Computed values

learned potential, on a structure that it relaxed and DFT didn't run on CsCl-type RuSi (Pm-3m), (110) surface finished: adsorption energy of N by a learned potential, which relaxed the structure = 0.33 eV, adsorption energy of O by a learned potential, which relaxed the structure = -0.07 eV, adsorption energy of N less that of O by a learned potential, which relaxed the structure = 0.40 eV